La2Lu4O9 (space group C2/m)
functional: DFT (PBE)
volume: 14.4 Å³ per atom

Li5Ni2NbO8 (space group Pc)
functional: r2SCAN meta-GGA
energy of formation: -2.08 eV per atom

Ti2Ni9Sn (space group R-3m)
functional: r2SCAN meta-GGA
volume: 11.8 Å³ per atom

ZrNiGe (space group Pnma)
functional: r2SCAN meta-GGA
energy of formation: -0.82 eV per atom